Computed values

According to r2SCAN, harmonic, Ca₃Sn₂N₂ (calcium tin nitride) (I4/mmm) has a r2SCAN frequency of the lowest optical mode at Γ (negative values denote imaginary frequencies) of 74 cm-1, a max. phonon frequency at q = 0 (r2SCAN, without NAC) of 658 cm-1, a r2SCAN minimum phonon frequency ω_min over cell-doubling modes (< 0 if imaginary) of 20 cm-1, a wavenumber of the largest imaginary mode at the r²SCAN level (written as negative, 0 if absent) of 0 cm-1, a r²SCAN maximum phonon frequency ω_max of 658 cm-1 and an average phonon frequency ⟨ω⟩ calculated with r2SCAN of 225 cm-1. According to r2SCAN+rVV10, MgHg4S5 (I-4m2) has an E_form of -0.48 eV/atom. At the strained cells' levels (r2SCAN, without spin-orbit coupling) level, Ca2ZnP2 (Cmc21) shows a deformation potential constant E_1 for electrons of 3.6 eV. At the rev-vdW-DF2 level, NaBa₂O (sodium barium oxide) (Cmme) shows a magnetic moment per atom of 0.00 μB/atom. According to r²SCAN, Y4NiAg (F-43m) has a density of 5.78 g/cm3, an energy above the lowest-energy combination of other phases of -5 meV per atom, an atomization energy per atom of 4.25 eV/atom and a density of states at the Fermi energy of 0.82 per eV per atom. At the r²SCAN level, the (021) facet of InTe₂ (indium telluride) (Cmcm) shows a γ_surf of 0.18 J/m². According to r²SCAN, TiV2C (Cmmm) has an average volume per atom of 12.3 A^3/atom. According to r²SCAN, the (100) facet of Y₁₂Ni₆Cd intermetallic (Im3̄) has a γ_surf of 1.20 J/m². At the the Wannier-Mott model (on r2SCAN's masses and permittivity) level, chalcopyrite LiGaTe₂ (I4̄2d) (remark: by the Wannier-Mott model) shows a calculated exciton binding energy included in the optical gap of 0.05 eV. According to AMSET without the carriers' screening of phonons (r2SCAN's bands fitted to HSE06's, with spin-orbit coupling), ScIn₃S₆ (scandium indium sulfide) (R3) has a polar optical phonon (POP) fraction of intrinsic hole scattering at 900 K of 98 %, a p-type power factor anisotropy at 900 K (AMSET, best-axis peak over worst-axis value at the same doping) of 1.2, a p-type PF_max (AMSET, best axis, 900 K) of 8.9 μW/(cm K²), an AMSET electrical conductivity at 900 K for a hole concentration of 10¹⁹ cm⁻³ of 3 S/cm and a hole mobility at p = 10¹⁹ cm⁻³ and 900 K (AMSET) of 2 cm2/V·s. According to r2SCAN+rVV10, Pb4As3 (R-3m) has a bulk modulus B of 44 GPa. At the r²SCAN level, Co₄Zn intermetallic (I4/m) shows an average volume per atom of 11.2 A^3/atom. According to r²SCAN, Mg₄Se₃S (R3m) has a modulus of rigidity (G) of 18 GPa and a tensile modulus of 50 GPa. At the r2SCAN+rVV10 level, Nd₂InGa₂ intermetallic (P4/mbm) (remark: 4f levels left out) shows a calculated energy gap of 0.00 eV. According to r2SCAN+rVV10, Zn2TeSe (P3m1) has a maximum directional lattice thermal conductivity at room temperature from the Boltzmann transport equation with r2SCAN of 11.68 W/m-K. According to r2SCAN+rVV10, the (0001) surface of In2Se (P-3m1) has a workfunction of 3.81 eV. According to r2SCAN+U, CaV₂O₅ (calcium vanadium oxide) (Pmmn) has a bulk modulus B of 80 GPa. According to r²SCAN, CaBe₂As₂ (calcium beryllium arsenide) (P3̄m1) has a phononic thermal conductivity κ_ph parallel to the crystallographic a axis at room temperature from the BTE at the r2SCAN level of 31.12 W/m-K, a phonon thermal conductivity along b at room temperature from r²SCAN Boltzmann transport calculations of 31.12 W/m-K, a phonon thermal conductivity along the c axis at room temperature from r2SCAN Boltzmann transport calculations of 15.76 W/m-K, a mean free path above which phonons carry half of the heat at room temperature (Boltzmann transport, r²SCAN) of 51.3 nm, a κ_L (avg., isotopically pure, 300 K, r2SCAN-BTE) of 26.38 W/m-K and a 4-phonon to total scattering rate ratio for heat-carrying modes (phonon BTE, r2SCAN, 300 K) of 12.4 %. At the r²SCAN level, H10B2N2 (Pc) shows an average volume per atom of 7.5 A^3/atom. At the r²SCAN level, CoSn-type NiIn shows a density of 8.46 g/cm3, an energy above the lowest-energy combination of other phases of -33 meV per atom, an atomization energy per atom of 3.75 eV/atom and a density of states at the Fermi energy of 0.42 per eV per atom. At the r²SCAN level, Th₆PdC₄ (thorium palladium carbide) (Cmcm) (remark: without scattering by electrons; metallic, and in good metals electrons carry most of the heat; the lattice part leaves out scattering by electrons, so may be too high) shows a phononic thermal conductivity κ_ph parallel to the crystallographic a axis at room temperature from the BTE at the r2SCAN level of 5.20 W/m-K, a phonon thermal conductivity along b at room temperature from r²SCAN Boltzmann transport calculations of 2.77 W/m-K, a phonon thermal conductivity along the c axis at room temperature from r2SCAN Boltzmann transport calculations of 2.19 W/m-K, a κ_L (avg., isotopically pure, 300 K, r2SCAN-BTE) of 3.41 W/m-K and a maximum directional lattice thermal conductivity at room temperature from the Boltzmann transport equation with r2SCAN of 5.20 W/m-K. At the r²SCAN level, Ti₄AlC₂ (titanium aluminum carbide) (Cmcm) shows a bulk modulus B of 169 GPa. At the r2SCAN+rVV10, for the best-conducting or the mean polarisation level, NbFeSi (niobium iron silicide) (Pnma) (remark: above a zero of ε1 at 0.45 eV that is too damped to count) shows a lowest plasmon resonance energy (max-conductivity or avg. polarization) of 20.61 eV. According to r2SCAN+D4, 2H-WTe2 (P63/mmc) has an average volume per atom of 25.9 A^3/atom. According to r2SCAN+U, Li2MnGeO4 (Pmn21) has an average volume per atom of 11.1 A^3/atom. According to r²SCAN, MnIrBr₆ (manganese iridium bromide) (C2) (remark: the magnetic order is undecided) has a magnetic moment per atom of 0.50 μB/atom. According to r2SCAN with independent particles and HSE06's gap, at long wavelengths, Lu₂TeO₆ (P4₂/mnm) has a static birefringence Δn (IPA) of 0.080 and a long-wavelength refractive index (IPA) of 1.92. According to DD-RSH-CAM with spin-orbit coupling, CaHgO₂ (calcium mercury oxide) (R3̄m) has a calculated E_g^dir − E_g (DD-RSH-CAM) of 0.43 eV. At the r²SCAN level, K2SrCdSb2 (Pmc21) shows an average volume per atom of 33.9 A^3/atom. At the DD-r2SCANH with spin-orbit coupling level, Y₂HfO₅ (yttrium hafnium oxide) (Pnma) shows an offset of the lowest direct gap above the band gap computed with DD-r²SCANH of 0.00 eV. According to r²SCAN, Hf₄GeSi₃ (P2₁/m) has a bulk modulus B of 154 GPa. According to r²SCAN, the (130) facet of KTb₂CuSe₄ (potassium terbium copper selenide) (Cmcm) has a γ_surf of 0.43 J/m².